First-principles data

LaMnNiGe2 (space group I-4m2), (103) surface, ending in Mn over Ge and, on the other side, ending in Ni over Ge; r2SCAN; mean E_surf: 1.08 J m-2; half the trace of the mean surface stress tensor (tensile positive): 0.9 N/m
HfO2 (space group Pca21), Ti on Hf's site next to a vacancy of Hf; HSE06 (remark: Ti_Hf–v_Hf(+2) can rearrange into a lower defect; the host may rearrange around Ti_Hf–v_Hf(+2); Ti_Hf–v_Hf can rearrange into a lower defect); magnetic moment (q = +2): 2 μ_B
monoclinic ordered TiTe0.5Se1.5 (space group C2/m); r2SCAN+rVV10; nearest-neighbour Ti–Se distance: 2.51 Å; nearest-neighbour Ti–Te distance: 2.78 Å
monoclinic Y5Ir2 (space group C2/c), (001) face, outermost layer YIr, subsurface Y; r2SCAN; vacuum work function: 3.19 eV
Heusler ScPd2Pb, (100) face, outermost layer ScPb, subsurface 2 Pd; r2SCAN; vacuum work function: 3.52 eV
orthorhombic Mg3Nb2O8 (space group Cmce), vacant oxygen site (Va_O), 8f site at (0, 0.24, 0.23); r2SCAN with HSE06 band edges (remark: further charges may be stable); E(+2/+1) - E_VBM: 4.22 eV; E_CBM - E(+2/+1): 1.89 eV; E(0/-1) - E_VBM: 5.46 eV; E_CBM - E(0/-1): 0.65 eV
cubic Fe5Al8 (space group I-43m), dilute Cu impurity; r2SCAN (remark: it replaces Al; with a chemical potential of -0.25 eV for the replaced atom); enthalpy of solution from the pure element: -0.48 eV
rhombohedral Ti2W5 (space group R-3m), (11-20) face, outermost layer Ti2W5, subsurface Ti2W5; r2SCAN; outward relaxation of surface Ti atoms relative to the slab center: 0.03 Å
cubic Ti6PdSb (space group Pm-3); r2SCAN; cell volume per atom: 16.8 Å³/atom
tetragonal rutile stannic oxide, (110) face, outermost layer O, subsurface Sn2O2; r2SCAN; energy of filled surface states above the top of the valence band: 0.56 eV; isotropic surface stress f (tensile positive): 1.0 N/m
InP (indium(III) phosphide), beryllium-on-indium substitution (Be_In); HSE06 (remark: shallow levels aren't counted); energetically favoured charge state throughout the gap: -1 e
wollastonite-type calcium metagermanate, fluorine-on-oxygen substitution (F_O), 2i Wyckoff site with reduced coordinates (0.23, 0.64, 0.54); HSE06; E(+1/-1) - E_VBM: 3.68 eV; E_CBM - E(+1/-1): 1.81 eV
orthorhombic ScTi2N3 (space group Immm), dilute oxygen-on-nitrogen substitution (O_N); r2SCAN (remark: with a chemical potential of -2.92 eV for the replaced atom); enthalpy of solution from the pure element: -4.87 eV
triclinic PtSi3P2 (space group P1), (014) face, outermost layer PtSi2.5P1.5 (out of PtSi3P2), subsurface PtSi3P2 and, on the other side, outermost layer Si0.5P0.5 (out of PtSi3P2), subsurface PtSi3P2; r2SCAN; mean E_surf: 1.64 J m-2; half the trace of the mean surface stress tensor (tensile positive): 1.1 N/m
hexagonal Nd3MnAlS7 (space group P63), (10-10) face, outermost layer a half layer of Mn, subsurface 2 S; r2SCAN (remark: 4f moments left out); sphere-integrated magnetisation of the outermost manganese atoms: 3.95 μ_B
orthorhombic BaSn2S4 (space group Pnma), (101) face, outermost layer a half layer of Sn, subsurface 2 S, from the bulk band edges; r2SCAN+rVV10; E_vac − E_VBM: 4.84 eV